Computed values

* gas-phase dissociative ionization e⁻ + TeMe(NHtBu) → TeMe + NHtBu⁺ (rearranged) + 2 e⁻: PBE0-D3(BJ)//ωB97X-D3(BJ) (remark: not checked against measurements) thermochemical threshold energy at 0 K 6.91 eV
* gas-phase dissociative ionization e⁻ + Se(NH2)(NHtBu) → Se(NHtBu) + NH2⁺ + 2 e⁻: ωB97M-V//ωB97X-D3(BJ) (remark: not checked against measurements) thermochemical threshold energy at 0 K 13.32 eV
* gas-phase dissociative ionization e⁻ + Ti(vinyl)(NMe2)3 → Ti(vinyl)(NMe2)2⁺ + NMe2 + 2 e⁻: PBE0-D3(BJ)//ωB97X-D3(BJ) (remark: not checked against measurements) thermochemical threshold energy at 0 K 9.04 eV
* gas-phase dissociative ionization e⁻ + LaCl2(NMe2) → LaCl2 + NMe2⁺ (rearranged) + 2 e⁻: B2GP-PLYP-D3(BJ)//ωB97X-D3(BJ) (remark: not checked against measurements) thermochemical threshold energy at 0 K 9.46 eV